gaseous Sn(O2CH), name: (formato)tin; ωB97M-V//ωB97X-D3(BJ); Sn 5p share of the orbital emptied by vertical ionization 95 %; root-mean-square radius of the orbital emptied by vertical ionization 1.9 Å
gaseous SnH2(thf), name: dihydrido(tetrahydrofuran)tin; ωB97M-V//ωB97X-D3(BJ); Sn 5p share of the orbital emptied by vertical ionization 56 %; Sn 5s share of the orbital emptied by vertical ionization 22 %; H 1s share of the orbital emptied by vertical ionization 19 %; root-mean-square radius of the orbital emptied by vertical ionization 1.8 Å